Simulation summary

Within r²SCAN+rVV10, wurtzite AlN with Sc on 41.7% of the cation sites ((0001) film at -2% biaxial strain, one quasi-random Al28Sc20N48 cell) is found to have a volume per cation site of 23.31 Å³, a c/a ratio of 1.580, a mean internal parameter u of 0.3876 and a mean in-plane stress (positive if tensile) of -5.2 GPa.
solid-phase Ti(NO3)4 (molecular crystal, space group P21/c, 4 formula units per primitive cell) was studied in r²SCAN+rVV10//rev-vdW-DF2 (remark: the same calculation in rev-vdW-DF2 missed its lab check on differences between like compounds), where its static sublimation energy (no vibrations) equals 93.4 kJ/mol and its sublimation enthalpy at 298 K equals 88.2 kJ/mol.
The etch step (*Ge)GeCl3 → *GeCl + GeCl2(g) (GeCl2 leaving; once the site has reacted with 2 HCl) on Ge(100)-(2×1), with one Cl on each dimer atom (1.28 nm² cell) was studied in HSE06-D3(BJ)//r²SCAN+rVV10 with a CCSD(T) cluster correction (remark: not checked against measurements; includes the strain of a crowded layer), where its reaction energy (to the adsorbed products, before desorption) equals 0.15 eV.
Within B2GP-PLYP-D3(BJ)//ωB97X-D3(BJ), gaseous FeCl2(CO)3 (name: tricarbonyldichloroiron) (remark: not checked against measurements; a ground state's spin is unsure; spin-contaminated; an electronic state is unsure) is found to have a vertical electron affinity of 0.97 eV.
O interstitial in amorphous In-Ga-Zn-O (In:Ga:Zn = 3:1:2) (at a site where it rests at charge 0 as a peroxide ion, with O bonded to Ga at 1.95 Å, Zn at 2.38 Å, and O bonded to Zn at 1.98 Å, In at 2.40 Å, In at 2.50 Å) was studied in HSE (remark: a learned potential made the glass; not checked against measurements, and a related check on crystals missed; one site in one model; includes a lasting rearrangement of the glass), where its transition level above valence band (0/-2) equals 1.67 eV.
Within r²SCAN+rVV10, the reaction O-H* + Ru(cymene)(chd) → O-Ru(cymene)(chd·H)* (Ru(cymene)(chd) = (1,3-cyclohexadiene)(p-cymene)ruthenium) at a full inhibitor layer of (dimethylamino)trimethylsilane (bound by SiMe3(NMe2) + H* → SiC3H9* + C2H7N; 2.8 per nm²), less one molecule per cell, on amorphous SiO2 with 4.1 OH per nm² (1.45 nm² cell) (remark: an unconfirmed saddle; one patch of a glass that a learned potential made; the slab has a lower form) is found to have a Bader charge of the reacting O atom at the transition state of -1.58 e, a Bader charge of the reacting H atom at the transition state of 0.07 e, a Bader charge of the reacting Ru atom at the transition state of 0.82 e and a Bader charge of the reacting C atom at the transition state of -0.01 e.
A fluorine-for-oxygen substitution (FO) in magnesium oxide (space group Fm-3m) (in the growth that favours it most, with chemical potentials relative to the elements of -5.76 eV for F and -5.95 eV for O) was studied in r²SCAN with HSE06 band edges (remark: not checked against measurements), where its formation energy with Fermi level at valence band top (charge +1) equals -3.69 eV and its formation energy with Fermi level in mid gap equals -0.42 eV.
Within r²SCAN (VASP), As_Ga at the (110) APB in gallium phosphide (space group F-43m) (after sliding sideways from the ideal structure, charge 0) is found to have a relaxation volume (far from the fault) of 9.0 Å³.
An O atom (bonded to 2 In and 1 Zn; 2.52 Å from the defect) at an O vacancy holding two H (charge 0; as two H on metals; the missing O was bonded to 2 In and 1 Ga; nearest metals Ga at 1.7 Å, In at 2.0 Å, In at 2.4 Å, Ga at 3.3 Å and Zn at 3.8 Å) in InGaZnO4 in a low-density amorphous state at 4.75 g/cm³ was studied in LAK on r²SCAN geometries (remark: such values missed their lab check; a learned potential made the glass), where its quadrupole coupling C_Q of ¹⁷O equals 4.81 MHz.
MgGa2 (space group P6_3/mmc) (r2SCAN structure) was studied in r²SCAN + SOC + Boltzmann transport with a constant mean free path (remark: the same calculation in r2SCAN missed its lab check), where its apparent carrier density from the size of the mean Hall coefficient at 295 K equals 1.34 ×10²² cm⁻³ and its Hall mobility at 295 K per nm of mean free path equals 2.69 cm²/(V s).
gaseous SF3Br (name: bromotrifluorosulfur) was studied in ωB97X-D3(BJ), where its Hirshfeld charge on the S atom equals 0.43 e, its least positive Hirshfeld charge on one F atom equals -0.19 e, its most positive Hirshfeld charge on one F atom equals -0.07 e and its Hirshfeld charge on the Br atom equals 0.03 e.
Within B2GP-PLYP-D3(BJ)//ωB97X-D3(BJ), fragmentation of a free P(OH) molecule into P⁺ + OH⁻ by inelastic electron scattering (remark: not checked against measurements) is found to have a thermochemical threshold energy at 0 K of 12.31 eV.
the ring → chain transition of a C6 cluster adsorbed on the aluminum-terminated (100) face of RuAl (chain-C6: a chain of bare carbon atoms, ring-C6: a ring of bare carbon atoms) was studied in rev-vdW-DF2, where its C-C distance in the transition state (breaking bond) equals 1.93 Å, its magnitude of the transition state's imaginary frequency (rigid slab) equals 421 cm-1, its net Bader charge on the adsorbate in the transition state equals -3.37 e and its zero-point correction to the forward barrier equals -0.07 eV.
The reaction Zn* + 2 F* + 2 HCOOH(g) → Zn vacancy + Zn(HCOO)2(g) + 2 HF(g) at a top Zn atom (originally bonded to 4 F and 1 O) on fluorinated wz-ZnO(10-10), 11.9 F nm⁻² (1.34 nm² cell) was studied in r²SCAN+rVV10 (remark: this method missed its lab check on which materials etch; the surface is metastable, as it has a lower form), where its overall reaction energy per atom removed equals 2.24 eV.
An iron-for-indium substitution (FeIn) in c-indium oxide (charge 0, spin 5/2, on the In site with 6 O at a mean 2.19 Å, about C2 symmetry, nucleus: In with 6 O at 2.17 to 2.21 Å, 3.8 Å from the atom with the most spin, mean of 2 alike) was studied in r²SCAN on HSE06 geometries, where its quadrupole coupling eQVzz/h of ¹¹⁵In equals 140 MHz and its net spin on the atom (in its Voronoi cell) equals 0.003 electrons.
The bound S–vacancy pair, with the vacancy on the Ru site, in ruthenium monosilicide (space group Pm-3m) (S next to 6 Si and 2 Ru, including the vacancy's formation, S taken from S2 gas, removed Ru referred to the pure element) was studied in r²SCAN+rVV10 on rescaled r²SCAN geometries (remark: not checked against measurements), where its solution energy (without zero-point energy) equals 4.41 eV and its solution energy (with zero-point energy from r2SCAN) equals 4.44 eV.